Q: What does hybrid DFT (HSE06) give for a (110)-oriented surface of Al3 Au1 Ru2 (P4/mmm) (6.5 Å thick film) (remark: doubtful: it includes the strain energy of another functional's geometry)?
A: The surface formation energy is 1.97 J/m^2.

Q: What does DFT (r2SCAN) give for a (10-10)-oriented surface of Al4 Pt1 Si1 (R-3m) (6.1 Å thick film)?
A: The average nearest-neighbour interatomic distance is 2.490 Å, the film thickness measured between the outermost atomic centers is 4.761 Å and the min. internuclear distance is 2.445 Å.